formula & system & method & remark & result \\
\hline
gaseous SiClBr3 & name: tribromochlorosilane & G0W0@ωB97X-D3(BJ)//ωB97X-D3(BJ) & - & BE of occupied level 7 (levels counted from the highest, degeneracies grouped) 17.7 eV \\
gaseous C2F5 & name: pentafluoroethyl radical & G0W0@ωB97X-D3(BJ)//ωB97X-D3(BJ) & not checked against measurements & BE of occupied level 7 (levels counted from the highest, degeneracies grouped) 17.6 eV; BE of occupied level 8 (levels counted from the highest, degeneracies grouped) 18.1 eV; BE of occupied level 9 (levels counted from the highest, degeneracies grouped) 18.6 eV; BE of occupied level 10 (levels counted from the highest, degeneracies grouped) 19.5 eV; BE of occupied level 11 (levels counted from the highest, degeneracies grouped) 20.4 eV; BE of occupied level 12 (levels counted from the highest, degeneracies grouped) 21.3 eV \\